Calculated properties

formula; symmetry; case; method; remark; work function [eV]
Nb2C; P-3m1; (10-10) surface, 5.4 Å film; PBE; -; 3.40
TiNiCu; No. 107; (110) surface, film 4.3 angstroms in thickness; LDA; -; 4.66
Ti2Ga; No. 194; (10-10) surface, film 3.9 angstroms in thickness; vdW-DF-C09; -; 3.76
ordered PbSe0.5Te0.5; No. 166; (11-20) surface, film 6.7 angstroms in thickness; PBE; -; 4.33
LaNiBN; No. 129; (001) surface, film 22.1 angstroms in thickness; vdW-DF2; -; 2.04
Bi3SbTe6; -; Mg substituting for Bi (site 2 of 3) in a sheet, 1 in 6; r2SCAN; doubtful; 5.35
HfRuTiN3; Imm2; (010) surface, 6.2 Å film; rev-vdW-DF2; -; 3.63
LaCoAl4; No. 51; (001) surface, film 6.9 angstroms in thickness; LDA; -; 3.38